Calculated properties

| Crystal | Space group | System | Theory | Surface formation energy [J/m²] |
|---|---|---|---|---|
| Y5Fe2Te2 | Cmcm | (021) surface | DFT (r2SCAN) | 0.80 |